A Ge-for-Sn substitution (Ge_Sn) (site 4 of 4) in triclinic SrMg2Sn4 intermetallic [P-1] (1 out of 16) was studied in DFT (r2SCAN), where its substitutional energy equals 0.09 eV.

A (10-10) slab of hexagonal Cu7Zn2 intermetallic [P-62m] (12.0 Å thick film) was studied in hybrid DFT (HSE06) (remark: doubtful), where its workfunction equals 4.48 eV.

Within DFT (r2SCAN), the (11-20) surface of PbCdSTe [R3m] (4.2 Å film) is found to have a γ_surf of 0.15 J/m2.

A sheet of Pt4SSe4Te3 [Pm] (2 layers) was studied in rVV10 (remark: doubtful), where its workfunction equals 4.69 eV.

tetragonal VAu intermetallic [P4/nmm] was studied in hybrid DFT (HSE06), where its density of electronic states g(E) within roughly 0.4 eV on either side of the Fermi level equals 0.707 states/eV per atom.

rhombohedral potassium sodium yttrium chloride K2NaYCl6 [R-3] was studied in DFT (PBEsol), where its stiffness matrix element C44 equals 4.07 GPa and its maximum zone-centre vibrational frequency of the computational cell equals 273.8 1/cm.

Within SOGGA, a (10-10) slab of hexagonal Y3NiGa3Sn2 intermetallic [P-62m] (12.4 Å thick film) is found to have a workfunction of 3.39 eV.

Within MS0, an Al-for-Si substitution (Al_Si) in monoclinic tantalum ruthenium silicide Ta2RuSi2 [C2/m] (1 out of 12) is found to have a calculated energy gap between occupied and unoccupied states of 0.000 eV.